DFT results

1. α-PbO2-type SnO2 [No. 60], -1.5% biaxial strain in the (100) plane: SCAN electron effective mass 0.21 electron masses; vs observed: unstrained SnO2 (P42/mnm): electron mass 0.3 m_e (density-of-states)
2. BaSrGeS4 [No. 11], -2.4% uniaxial strain along [100]: DFT-PBEsol (remark: doubtful) electron effective mass 0.76 electron masses
3. wurtzite MgSe [P63mc], -2.25% uniaxial strain along [11-20]: DFT (r2SCAN) electron effective mass 0.22 electron masses
4. Bi3CuSiSe7 [P63]: DFT-PBEsol electron effective mass 0.26 electron masses
5. calcium ferrite-type CaAl2O4 [No. 62], at 12 GPa: DFT-PBEsol electron effective mass 0.80 electron masses
6. MgGaBSe2STe [P1]: hybrid DFT (HSE06) (remark: doubtful) electron effective mass 0.24 electron masses
7. In2Al3NP4 [No. 160]: TASK electron effective mass 0.21 electron masses
8. CsPbCO3H [No. 187], at 4.5 GPa: DFT-PBEsol electron effective mass 0.13 electron masses
9. rubidium lithium gold hydride (Rb2LiAuH6) [No. 139], -0.5% uniaxial strain along [100]: hybrid DFT (HSE06) (remark: doubtful: two programs disagree under PBEsol) electron effective mass 0.89 electron masses
10. CH4 [No. 217], at 1 GPa: r2SCAN+D3(BJ) electron effective mass 0.62 electron masses
11. tantalum oxide (TaO2) [No. 88], +3% shear strain between [110] and [001]: r2SCAN+SOC electron effective mass 1.75 electron masses
12. C2N2S [No. 61], +1% biaxial strain in the (100) plane: HSE06+D3(BJ) electron effective mass 1.57 electron masses